r²SCAN+rVV10 run on HNMe2 adsorbed on β-Si3N4(0001) with 6.0 F and 6.0 NH per nm², undissociated, 0.67 molecules/nm² finished: slab deformation energy = 0.05 eV, ΔE_def of the adsorbate = 0.00 eV, adsorbate-surface interaction energy relative to the deformed fragments = -0.59 eV, non-local van der Waals contribution to the adsorption energy = -0.22 eV
r²SCAN+rVV10 run on benzotriazole adsorbed on bare RuO2(110), undissociated, 0.85 molecules/nm² (remark: the slab's magnetism is unchecked; the slab's magnetism is probably much exaggerated; at best metastable, as a reacted form is lower in r2SCAN+rVV10) finished: slab deformation energy = 0.80 eV, ΔE_def of the adsorbate = 0.08 eV, adsorbate-surface interaction energy relative to the deformed fragments = -3.12 eV, non-local van der Waals contribution to the adsorption energy = -0.55 eV
r²SCAN+rVV10 run on iPrOH adsorbed on a free monolayer of MoS2, undissociated, 0.72 molecules/nm² finished: slab deformation energy = 0.00 eV, ΔE_def of the adsorbate = 0.00 eV, adsorbate-surface interaction energy relative to the deformed fragments = -0.33 eV, non-local van der Waals contribution to the adsorption energy = -0.23 eV
r²SCAN+rVV10 run on Co(CO)3(NO) adsorbed on hydroxylated monoclinic ZrO2(-111), with 4.5 bridging OH per nm², coverage 0.75 per nm², intact finished: slab deformation energy = 0.02 eV, ΔE_def of the adsorbate = 0.02 eV, adsorbate-surface interaction energy relative to the deformed fragments = -0.68 eV, non-local van der Waals contribution to the adsorption energy = -0.37 eV
r²SCAN+rVV10 run on AlCl₃ on NH-terminated TiN(111), with 1 ML NH in the next-layer N sites, undissociated, 1.08 molecules/nm² (remark: an idealized termination; a bond of the surface opens) finished: slab deformation energy = 1.21 eV, ΔE_def of the adsorbate = 1.45 eV, adsorbate-surface interaction energy relative to the deformed fragments = -5.03 eV, non-local van der Waals contribution to the adsorption energy = -0.44 eV, ZPE change on adsorption = 0.03 eV, maximum adsorbate vibrational wavenumber (harmonic approximation) = 755 cm⁻¹
r²SCAN+rVV10 run on SiH₂ on am-SiO₂ with a surface OH concentration of 4.1×10¹⁴ cm⁻², undissociated, 0.69 molecules/nm² (remark: one small patch, and a learned potential made the glass; the surface is metastable, as it has a lower form; at best metastable, as a reacted form is lower in r2SCAN+rVV10) finished: slab deformation energy = 0.25 eV, ΔE_def of the adsorbate = 0.02 eV, adsorbate-surface interaction energy relative to the deformed fragments = -1.58 eV, non-local van der Waals contribution to the adsorption energy = -0.16 eV, ZPE change on adsorption = 0.14 eV, maximum adsorbate vibrational wavenumber (harmonic approximation) = 2084 cm⁻¹
r²SCAN+rVV10 run on PH₃ adsorbed on hydroxylated m-HfO₂(1̄11), 2.3 terminal + 2.3 bridging OH nm⁻², undissociated, 0.76 molecules/nm² finished: slab deformation energy = 0.10 eV, ΔE_def of the adsorbate = 0.04 eV, adsorbate-surface interaction energy relative to the deformed fragments = -0.92 eV, non-local van der Waals contribution to the adsorption energy = -0.20 eV, ZPE change on adsorption = 0.08 eV, maximum adsorbate vibrational wavenumber (harmonic approximation) = 2479 cm⁻¹
r²SCAN+rVV10 run on RuCp2 adsorbed on fluorinated α-Al2O3(0001), with 15.3 bridging F per nm², undissociated, 0.73 molecules/nm² finished: slab deformation energy = 0.00 eV, ΔE_def of the adsorbate = 0.00 eV, adsorbate-surface interaction energy relative to the deformed fragments = -0.42 eV, non-local van der Waals contribution to the adsorption energy = -0.35 eV
r²SCAN+rVV10 run on TaCl₅ on bare TiO₂ anatase (101), undissociated, 0.86 molecules/nm² finished: slab deformation energy = 1.27 eV, ΔE_def of the adsorbate = 1.39 eV, adsorbate-surface interaction energy relative to the deformed fragments = -4.79 eV, non-local van der Waals contribution to the adsorption energy = -0.61 eV, ZPE change on adsorption = 0.02 eV, maximum adsorbate vibrational wavenumber (harmonic approximation) = 382 cm⁻¹
r²SCAN+rVV10 run on C₂H₂ on the bare (001) surface of TiSi₂ in the C54 structure, undissociated, 0.64 molecules/nm² (remark: the thin slab distorts; the surface is metastable, as it has a lower form) finished: slab deformation energy = 0.41 eV, ΔE_def of the adsorbate = 3.07 eV, adsorbate-surface interaction energy relative to the deformed fragments = -6.68 eV, non-local van der Waals contribution to the adsorption energy = -0.20 eV, ZPE change on adsorption = 0.10 eV, maximum adsorbate vibrational wavenumber (harmonic approximation) = 3094 cm⁻¹
r²SCAN+rVV10 run on SnCl₄ on H-covered Ru(0001) (θ_H = 1 ML, fcc hollows), undissociated, 0.99 molecules/nm² finished: slab deformation energy = 0.00 eV, ΔE_def of the adsorbate = 0.00 eV, adsorbate-surface interaction energy relative to the deformed fragments = -0.49 eV, non-local van der Waals contribution to the adsorption energy = -0.40 eV, ZPE change on adsorption = 0.01 eV, maximum adsorbate vibrational wavenumber (harmonic approximation) = 397 cm⁻¹
r²SCAN+rVV10 run on Pt(MeCp)Me3 adsorbed on hydroxylated bixbyite Y2O3(111), with 3.1 bridging OH per nm², undissociated, 0.52 molecules/nm² finished: slab deformation energy = 0.04 eV, ΔE_def of the adsorbate = 0.02 eV, adsorbate-surface interaction energy relative to the deformed fragments = -1.03 eV, non-local van der Waals contribution to the adsorption energy = -0.53 eV